Calculated properties

When Cu2HgSeSiTe3 (No. 8) is calculated with r2SCAN+rVV10, the formation energy is -0.2 eV/atom.
We ran r2SCAN+rVV10 on GePbS2 (No. 160) and found that its formation energy is -0.4 eV/atom.